Crystal	Symmetry	Theory	Remark	Formation energy referenced to the P4/mmm phases of Sr2AlNbO6 and Sr2AlTaO6 [meV per atom]
ordered Sr2AlTa0.5Nb0.5O6	I4/mmm	WC	doubtful: it includes the strain energy of another functional's geometry	0.129